DFT results

compound; case; functional; remark; mean cation Bader charge in cation plane 7 [e]; mean cation Bader charge in cation plane 8 [e]
a shorted capacitor of wurtzite Al0.67Sc0.33N (0001) between Ti-ended TiN(111) electrodes; 8 cation planes thick, ordered alloy with zigzag chains of the rarer cation, rock-salt TiN strained to fit the film, abrupt single-domain model, with 1/3 N removed and 1/3 O added for each outermost cation at its top interface, polarized away from the top interface, planes counted from the interface that the polarization points away from; r2SCAN+rVV10; "not checked against measurements; the electrode is strained by up to 5.6%"; 2.22; 1.73
Pt(111)/wz-Al0.67Sc0.33N(0001)/Pt(111) heterostructure under short-circuit conditions; 8 cation planes thick, ordered alloy with zigzag chains of the rarer cation, fcc Pt strained to fit the film, abrupt single-domain model, with Mo in place of the metal of the electrode's first plane at its top interface, polarized away from the top interface, planes counted from the interface that the polarization points away from; r2SCAN+rVV10; "not checked against measurements; an electrode reconstructed"; 2.23; 2.18